With harmonic transition-state theory on RPBE//rev-vdW-DF2, we obtain for CH₃CH(CH₃)OH(ad) → CH₃CH(CH₂)OH(ad) + H(ad) on EtCp/Mo(110) (EtCp precoverage 2.3 × 10¹⁴ cm⁻²) (surface cell area 1.75 nm²) (remark: may be too fast, as any rise to the separated fragments isn't counted; the reactant is unbound in this method, so this means little) a log10 kf(200 °C) in s⁻¹ of -3.2, a log10 kf(300 °C) in s⁻¹ of -0.5 and a log10 kf(400 °C) in s⁻¹ of 1.4. Calculations on the ligand transfer F* + In(CH3)3 → CH3* + InF(CH3)2, which hands CH3 to a top Hf atom (originally bonded to 6 F) on amorphous HfF4 (1.39 nm² cell) with RPBE//r2SCAN+rVV10 (remark: not checked against measurements; one site of one small amorphous model) yield a binding energy of the reactant on the surface before reaction (negative if bound) of 0.01 eV, a reaction energy from the separated reactants to the separated products of 1.06 eV, a reaction energy before product desorption, relative to the separated reactants of -0.05 eV and a desorption energy (E_des) of the gas-phase product of 1.11 eV. Calculations on Sr+Hf co-substituted rocksalt GaN (cation-site fractions: 4.17% Sr, 4.17% Hf) (relaxed lattice parameters and positions (zero stress), one Ga₄₄Sr₂Hf₂N₄₈ SQS, no configurational averaging) with HSE06 on r2SCAN+rVV10 geometries (remark: the same calculation in r2SCAN+rVV10 missed its lab check) yield an energy relative to the wurtzite phase of 826.9 meV per formula unit. With PBEsol on HSE06 geometries, we obtain for Ti on Zr's site next to a vacancy of O in monoclinic ZrO2 (P21/c) (charge +1, spin 1/2, on the O site with 3 Zr at a mean 2.09 Å, about C1 symmetry, nucleus: O with 2 Zr at 2.00 to 2.12 Å and 1 Ti at 2.11 Å, 2.11 Å from the atom with the most spin) an a_iso(¹⁷O) of 3.92 MHz, a ¹⁷O anisotropic HFCC A_aniso (A∥ = A_iso + 2A_aniso) of -2.17 MHz and a Voronoi atomic spin population ρ of 0.025 electrons. With TASK, we obtain for C on Si's site near the interface of SiO2 on 4H-SiC(11-20) (0.9 Å into the 4H-SiC from interface 1) (remark: one site in one model; the same calculation in HSE06 missed its lab check) an Et − Ev (0/-1), 4H-SiC of 2.62 eV. With r2SCAN, we obtain for an added oxygen atom in amorphous ZrB₂ (in one cell, at the highest saddle of the easiest endless path, with nearby atoms B 1.42, Zr 2.08, Zr 2.09, Zr 2.65 Å away) (remark: a learned potential made the glass) a QTAIM charge on O of -1.47 e, an approximate partial volume of O of 6.8 Å^3 and a maximum host-atom displacement (B atom) of 0.61 Å. With r2SCAN+rVV10, we obtain for a parallel bilayer of WSi2N4 sliding from AbBcBbA BcCaCcB to AbBcBbA CaAbAaC stacking (at -2% biaxial strain, sites lettered from the bottom, anions in capitals) (remark: not checked against measurements) a critical shear stress for interlayer sliding of 480 MPa, a monolayer C11^2D of 676.5 N/m and a monolayer C12^2D of 209.9 N/m. With r2SCAN, we obtain for a Zn atom (bonded to 5 O; 3.44 Å from the defect) at an O vacancy with one H 3.8 Å away (charge -1; as H on metal; the missing O was bonded to 1 In, 1 Ga and 2 Zn; the metals nearest to the vacant site are Zn at 1.6 Å, In at 1.6 Å, Zn at 2.1 Å, Zn at 2.4 Å and Ga at 2.9 Å) in amorphous In-Ga-Zn oxide (In:Ga:Zn = 1:1:4) (remark: not checked against measurements; a learned potential made the glass; it may ionize in a larger cell; metals trap two of the electrons, and in HSE06 such forms are almost never as stable as charge +1; without the cell's charged background, about 0.2 eV higher per unit of positive charge; with the core hole its sign may differ) a Zn 1s binding energy shift in the initial-state approximation, relative to the Zn mean in the pristine film of -0.01 eV and a Zn 1s binding energy shift in the initial-state approximation, relative to the same atom without the defect of 0.08 eV. Calculations on Li_Ga in monoclinic Ga₂O₃ (charge 0, spin 1, on the Ga site with 4 O at a mean 1.84 Å, about C1 symmetry, nucleus: Ga with 6 O at 1.92 to 2.08 Å, 4.41 Å from the atom with the most spin) with HSE06 (remark: the isotropic part lacks core polarization) yield an A_iso(⁶⁹Ga) of -27.9 MHz and an anisotropic part (A∥ − a_iso)/2 of the ⁶⁹Ga hyperfine interaction of 0.25 MHz. Calculations on the (Mg_Al–Zr_Al) defect complex in wurtzite AlN (P6₃mc, #186) (charge -1, spin 1/2, about Cs symmetry, nucleus: N with 3 Al at 1.86 to 1.87 Å and 1 Zr at 2.25 Å, 2.25 Å from the atom with the most spin) with DD-PBE0 on HSE06 geometries yield a ¹⁴N isotropic hyperfine coupling constant of -2.66 MHz, a ¹⁴N anisotropic hyperfine constant b (A∥ = a + 2b) of 1.49 MHz, an e²Qq/h (¹⁴N) of 0.33 MHz and a Voronoi atomic spin population ρ of 0.052 electrons. With harmonic transition-state theory on RPBE//rev-vdW-DF2, we obtain for the elementary step Rh(CH₂CHCH₂)(CO)₂* → Rh(CH₂CCH₂)(CO)₂* + H* on the Rh-precovered (20.2 per nm²) Si-terminated RhSi(011) surface of MnP type, axes b < a < c (surface cell area 1.58 nm²) (remark: an adsorbed state may be short-lived; it may split as it lands; the surface itself rearranges; may be too fast, as any rise to the separated fragments isn't counted) a log10 kf(200 °C) in s⁻¹ of 5.9, a log10 kf(300 °C) in s⁻¹ of 7.3 and a log10 kf(400 °C) in s⁻¹ of 8.3. Calculations on SiH₄* → SiH₃* + H* over Si-terminated NbSi₂(10-12) in the presence of 7.8 CH₃O per nm² (surface cell area 1.53 nm²) with RPBE//rev-vdW-DF2 (remark: not checked against measurements; the surface itself rearranges; an adsorbed state may be short-lived; it may split as it lands; the layer rearranges into a higher form than its reference, and a lower one may exist) yield a ΔE_rxn (species adsorbed separately) of 0.81 eV.